DFT results

We ran r²SCAN+rVV10 on SiMe3(NMe2) adsorbed on bare 4H-SiC(11-20) (coverage 0.93 per nm², reacted: split into SiC4H12N (on C and Si) and CH3 (on Si), 1 Si-C bond opened) (remark: this method missed its lab check; other products may be lower) and found that its E_ads for reactive adsorption from the gas phase (negative if exothermic) is -4.23 eV.

When Ta(CH3)Cl2 on N-terminated ε-TaN(10-11) is calculated with r²SCAN+rVV10//rev-vdW-DF2 (remark: the same calculation in rev-vdW-DF2 missed its lab check), the formation energy relative to Ta(s), CH4(g), HCl(g) and H2(g) is -4.08 eV.

We ran LAK on r²SCAN geometries on an O atom (bonded to 3 Ga; 2.39 Å from the defect) at an O vacancy (charge +2; the missing O was bonded to 3 Ga; nearest metals Ga at 1.9 Å, Ga at 2.2 Å, Ga at 2.9 Å, Ga at 3.0 Å and Ga at 3.2 Å) in a-Ga2O3 (remark: such values missed their lab check; a learned potential made the glass; includes a lasting rearrangement of the glass) and found that its ¹⁷O QCC (C_Q) is 6.43 MHz.

When an O atom (bonded to H and C, and to Hf of the surface) of intact adsorbed tBuOH on a-HfO2 functionalized with OH at 6.7 groups/nm² (coverage 0.84 per nm²) is calculated with HSE06 ΔSCF on r²SCAN+rVV10 geometries (remark: not checked against measurements; one small patch, and a learned potential made the glass), the core-level O 1s binding-energy shift (relative to O bonded to H and C in gaseous tBuOH) is -0.28 eV.

We ran rev-vdW-DF2 on the reaction ZrCpCl3* → Zr(cyclo[CCHCHCHCH])Cl3* + H* on Si-terminated ZrSi2(021) (axes c < a < b) (remark: this method missed its lab check; the barrier may be too low, as DFT didn't follow the whole path) and found that its forward activation barrier from the adsorbed reactant is 1.22 eV and its energy of the activated complex relative to the reactant in the gas phase is -0.33 eV.

We ran DD-PBE0 on HSE06 geometries on a K substitutional on Ga in wurtzite GaN (charge -1, spin 1/2, about Cs symmetry, nucleus: N with 3 Ga at 1.94 to 1.96 Å and 1 K at 2.33 Å, with the most spin) and found that its a_iso(¹⁴N) is 28.8 MHz, its dipolar hyperfine coupling T of ¹⁴N (A∥ = A_iso + 2T) is 38.4 MHz, its e²Qq/h (¹⁴N) is 3.72 MHz and its atomic spin population (Voronoi partitioning) is 0.802 electrons.

We ran r²SCAN on W diffusion along the coincidence interface between Rh (111) and the Ta-terminated (0001) face of WC-type TaN (matched at 16:13 surface cells, rotated by 13.9°, TaN strained by 1.5% and 1.5%) (remark: this method missed its lab check; an idealized interface) and found that its energy difference between substitutional W and the most stable state of W there is 0.00 eV.

We ran rev-vdW-DF2//r²SCAN+rVV10 on the reaction Hf* + 4 F* + 4 Ga(NMe2)3(g) → Hf vacancy + Hf(NMe2)4(g) + 4 GaF(NMe2)2(g) at a top Hf atom (originally bonded to 6 F; already out on the surface, 6.3 Å from its lattice site) on fluorinated monoclinic HfO2(-111), with 18.3 F per nm² (in a rebuilt form of the surface, 1.31 nm² cell) (remark: r2SCAN+rVV10 missed its lab check on which materials etch; the surface has many rebuilt forms, and lower ones may exist; the surface is metastable, as it has a lower form) and found that its overall reaction energy per atom removed is 3.81 eV.

When the reaction GeH3C4H9(g) → GeH2C4H9* + H* (dissociative adsorption; GeH2C4H9 goes to the Ge adatom and H to the Ge rest atom) at an adatom and the nearest rest atom (bare Ge and bare Ge) on clean Ge(111)-2×2 adatom surface (1.66 nm² cell) is calculated with RPBE//r²SCAN+rVV10 (remark: r2SCAN+rVV10 missed its lab check on barriers), the transition-state energy relative to the adsorbed state is 1.15 eV, the ETS − E(separated reactants) is 1.48 eV, the reverse barrier height Eb,rev is 1.80 eV and the overall kinetic barrier (largest cumulative energy climb between any state and a later one) is 1.48 eV.

When the aqueous cleavage of the Si-Cl bond of Si(SiH3)3-Cl (a cluster model of silicon after a halogen's etch) by HF (6 further explicit waters, etchant at 1 mol/L, associative path) is calculated with ωB97M-V/SMD//B3LYP-D4 (remark: this method missed its lab check; no saddle was found, so a constrained structure stands in for it), the ΔG‡(TS1) vs. separated reactants (Si–F formation, 25 °C) is 30.8 kJ/mol and the G(TS2) − G(separated reactants) for the Si–Cl bond-breaking step at 25 °C is 2.2 kJ/mol.

When an In atom (bonded to 6 O; 2.76 Å from the defect) at an O vacancy (charge +2; the missing O was bonded to 2 In and 1 Zn; nearest metals Zn at 2.1 Å, In at 2.4 Å, In at 2.8 Å, Zn at 3.1 Å and Zn at 3.1 Å) in amorphous 2:1:3 indium-gallium-zinc oxide is calculated with r²SCAN (remark: such values missed their lab check, which had only other elements; a learned potential made the glass; includes a lasting rearrangement of the glass), the QCC C_Q for In-115 is 332 MHz and the asymmetry ηQ of the quadrupole coupling tensor is 0.30.

When gaseous Ni(CH3C(O)O)Cp is calculated with ωB97M-V//ωB97X-D3(BJ), the GS spin multiplicity is 3.

We ran r²SCAN+rVV10//rev-vdW-DF2 on SiH3/Mo(110) with 1.7 acac nm⁻² preadsorbed (1.75 nm² cell, acac: acetylacetonate) (remark: the same calculation in rev-vdW-DF2 missed its lab check on clean surfaces; an adsorbed state may be short-lived; the search may have missed a lower arrangement of the layer; the clean surface's cell may differ in width) and found that its ΔΔE_ads vs. clean surface (positive = weaker binding) is -0.01 eV.

When atomic H on the Si-terminated C49-TiSi2(021) surface (axes a < c < b, 1.2 H atoms/nm², most stable site) is calculated with rev-vdW-DF2 (remark: the real surface would probably be partly covered by its own adatoms), the ν_min(H) (lowest of 3 modes, fixed host) is 547 cm-1, the H vibrational frequency (second highest of three modes, frozen lattice) is 554 cm-1 and the largest of the three hydrogen vibration frequencies in the rigid-lattice approximation is 1722 cm-1.

We ran PBE0-D3(BJ) on r²SCAN+rVV10 geometries on one triplet O2 molecule in MgSiO3 (amorphous) (at one cell's bottleneck, in a ring of 1 Mg, 4 Si and 5 O atoms, centred 1.8 Å from the nearest atom of the undisturbed glass, closest contact O to Mg 2.14 Å) (remark: not checked against measurements; a learned potential made the glass; the search can miss sites where the gas takes an electron or reacts; a lower path may be missing) and found that its percolation barrier for permeation through the glass, measured from the free gas is 3.15 eV and its overall diffusion barrier along the optimal minimum-energy path (MEP) through the glass, referenced to the lowest-energy site is 3.08 eV.

When an ordered monolayer of the sulfonic acid C6H6O3S (R-SO3H → RSO3* + H*, R = phenyl, H* on a surface anion) on bare α-Al2O3(1-102) (2.74 molecules per nm², 2 per cell) is calculated with BEEF-vdW on rev-vdW-DF2 geometries (remark: this kind of calculation missed its lab check; such changes were mostly too negative), the Φ_coated − Φ_uncoated (step in E_vac at zero band bending) is -0.74 eV.

We ran r²SCAN on Cr on In's site in InAl3P4 in P-43m (an ordered alloy) and found that its nearest-neighbour distance dNN of Cr (neighbour: P), charge +1 is 2.33 Å, its Cr displacement from the ideal lattice site, charge state +1 is 0.02 Å, its nearest-neighbour distance dNN of Cr (neighbour: P), charge 0 is 2.38 Å, its Cr displacement from the ideal lattice site, charge state 0 is 0.10 Å, its nearest-neighbour distance dNN of Cr (neighbour: P), charge -1 is 2.41 Å and its Cr displacement from the ideal lattice site, charge state -1 is 0.00 Å.

When an isolated 1.88 nm thick (001) slab of orthorhombic IrSi in Pnma (24 atomic layers, both faces Si-terminated and cut 0.89 Å above the next Ir layer) is calculated with PBEsol on rescaled r²SCAN geometries, the electronic density of states at the Fermi energy, N(EF) is 0.419 states/(eV atom).

When the ligand redistribution Hf(C2H5)F3(g) + Zn(C2H5)2(g) → Hf(C2H5)2F2(g) + Zn(C2H5)F(g) is calculated with ωB97M-V//ωB97X-D3(BJ) (remark: not checked against measurements), the 298 K reaction enthalpy is 112.2 kJ/mol, the ΔrG(100 °C, 1 bar) is 112.5 kJ/mol, the ΔrG(200 °C, 1 bar) is 112.6 kJ/mol, the ΔrG(300 °C, 1 bar) is 112.7 kJ/mol and the ΔrG(400 °C, 1 bar) is 112.8 kJ/mol.

When RuCp2 adsorbed on Ru(10-15) precovered with 1.8 (Cp) per nm² (1.69 nm² cell) is calculated with r²SCAN+rVV10//rev-vdW-DF2 (remark: the same calculation in rev-vdW-DF2 missed its lab check on clean surfaces; an adsorbate's ring lies on the surface, and has nearly left its metal), the E_ads (negative if bound) is -2.94 eV.

When extra O atom at an interstitial site near the amorphous Al2O3/amorphous SiO2 interface (4.7 Å into the amorphous Al2O3 from interface 1, bonded to 2 Al + 1 O at charge +1, bonded to 3 Al at charge -2) is calculated with HSE06 (remark: one site in one model; a metastable level; includes a wider rearrangement of the stack; not converged with the cell's size; this method missed its lab check), the defect level (0/-1) above EV of a-Al2O3 is 2.35 eV, the thermodynamic transition level (0/-1), energy below the conduction band minimum of amorphous Al2O3 is 3.08 eV, the defect level (0/-1) above EV of a-SiO2 is 2.87 eV and the thermodynamic transition level (0/-1), energy below the conduction band minimum of amorphous SiO2 is 4.60 eV.

When an O atom (bonded to 3 Ga; 3.87 Å from the defect) at interstitial H (charge +1; as a hydroxyl; nearest metals Ga at 2.3 Å, Ga at 2.4 Å, In at 2.8 Å, Ga at 3.0 Å and Ga at 3.0 Å) in amorphous indium-gallium oxide (1:2 In:Ga) is calculated with r²SCAN (remark: such values missed their lab check; a learned potential made the glass), the ¹⁷O QCC (C_Q) is 6.27 MHz and the asymmetry ηQ of the quadrupole coupling tensor is 0.19.

When an O atom (neighbours Ga at 1.88 Å (which has 5 O), Zn at 1.98 Å (6 O), Ga at 1.99 Å (5 O), Zn at 2.13 Å (5 O)) in amorphous Ga-Zn oxide (Ga:Zn = 2:1) (defect-free, quenched sample 3) is calculated with HSE06 ΔSCF on r²SCAN geometries (remark: not checked against measurements; a learned potential made the glass), the EB(O 1s) − ⟨EB(O 1s, defect-free film)⟩ is -0.76 eV.

When an In atom (bonded to 6 O; 3.97 Å from the defect) at an O vacancy with one H 3.3 Å away (charge -1; as H on metal; the missing O was bonded to 3 In and 1 Zn; the metals nearest to the vacant site are In at 1.7 Å, In at 2.1 Å, In at 2.5 Å, In at 2.7 Å and Zn at 3.7 Å) in amorphous In-Ga-Zn oxide (In:Ga:Zn = 3:1:2) is calculated with LAK on r²SCAN geometries (remark: such values missed their lab check, which had only other elements; a learned potential made the glass; it may ionize in a larger cell; metals trap two of the electrons, and in HSE06 such forms are almost never as stable as charge +1), the QCC C_Q for In-115 is -263 MHz.

When polar orthorhombic (Pca21) ZrO2 with La on 3.12% of the cation sites and V on 3.12% of the cation sites (stress-free, one quasi-random Zr30LaVO64 cell, uniform polarization reversal with oxygen crossing the cation planes, through Pbcm) is calculated with r²SCAN (remark: not checked against measurements), the activation barrier for ferroelectric switching is 136.2 meV per formula unit, the relative energy of the reversed state (initial state = 0, dopants not redistributed) is -0.4 meV per formula unit and the spontaneous polarization Ps (half the switched charge along c) is 73.7 μC cm⁻².

We ran HSE06+rVV10 on r²SCAN+rVV10 geometries on free-standing monolayer h-BN with a four-atom hole (one N and its three neighbours) whose 6 rim atoms each carry one H, plus one adsorbed Sr atom (where it lands, in a periodic sheet of 74 atoms) and found that its E_HOMO vs. vacuum level on the side with the atom is -3.52 eV and its LUMO level, with the atom-side vacuum level as zero is -1.67 eV.

When the precursor complex for the gas-phase BBr3 + GeH2 → BBr2GeH2Br insertion (singlet) is calculated with PW6B95-D3(BJ)//ωB97X-D3(BJ) (remark: not checked against measurements), the enthalpy relative to the separated reactants at 298 K is -103.7 kJ/mol.

We ran r²SCAN+rVV10 on rev-vdW-DF2 geometries on an ordered monolayer of the carboxylic acid C12H25NO2 (R-COOH → RCOO* + ½ H2, R = 11-aminoundecyl) on clean Ag(111) (5.56 molecules per nm², 2 per cell) (remark: not checked against measurements) and found that its ΔE_rxn per molecule (vs uncoated surface + gas, negative if favourable) is -1.55 eV and its work function of the bare surface is 4.53 eV.

When Cl interstitial migration in orthorhombic RhSi in Pnma (at rest Cl takes a site of Si and pushes that atom out, in the fastest direction, along [010], under 1 bar each of HCl and H2, as if the solution stayed dilute and no compound formed) is calculated with PBEsol + harmonic transition-state theory on rescaled r²SCAN geometries and vibrations (remark: not checked against measurements; the small cell strains the saddle, raising its energy; one hop wasn't confirmed by a DFT saddle, so a barrier may be higher), the log10 permeability in atoms/(m·s) at 100 °C is -76.0, the log10 permeability in atoms/(m·s) at 400 °C is -34.5 and the log10 permeability in atoms/(m·s) at 800 °C is -15.1.

We ran PBE0-D3(BJ)/SMD//B3LYP-D4 on the aqueous cleavage of the Ge-Si bond of Ge(SiH3)2(OH)-SiH3 (a cluster model of SiGe) by OH⁻ with N(CH3)4⁺ (3 further explicit waters, etchant at 1 mol/L, its parts already together, associative path) (remark: this method missed its lab check; ωB97M-V's barriers for Ge and SiGe are far above those from measured etch rates) and found that its Gibbs energy of activation at 25 °C taken as the largest increase from the reactants or any preceding minimum is 85.5 kJ/mol and its decadic logarithm of the Eyring–Polanyi rate per bond in s⁻¹ at 25 °C with the pre-formed etchant complex at 1 mol dm⁻³ is -2.2.

We ran r²SCAN+rVV10 on one He atom in Hf2Si2O5N2 (amorphous) (at one cell's lowest site, centred 2.97 Å from the nearest atom of the undisturbed glass, closest contact He to O 2.98 Å) (remark: not checked against measurements; a learned potential made the glass) and found that its binding energy of the dissolved species in the host (free gas as zero, negative if bound) is -0.05 eV and its change in zero-point energy on dissolution is 0.02 eV.

When the reaction Ta-O-H* + SiH3(NiPr2) → Ta-O-SiH3* + HNiPr2 (next cycle's ligand exchange; following O-H* + TaCl5 → O-TaCl4* + HCl and then O-TaCl4* + H2O → O-TaCl3(OH)* + HCl and then O-TaCl3(OH)* + H2O → O-TaCl2(OH)2* + HCl and then O-TaCl2(OH)2* + H2O → O-TaCl(OH)3* + HCl and then O-TaCl(OH)3* + H2O → O-Ta(OH)4* + HCl; the grafted Ta is bonded to one O and one OH of the surface) on (101) surface of α-cristobalite SiO2 with 4.9 Q³ silanols per nm² (1.63 nm² cell) is calculated with r²SCAN+rVV10, the ZPE correction to the pre-reaction adsorption energy is 0.00 eV and the zero-point energy correction to the reaction energy (separated reactants to separated products) is 0.05 eV.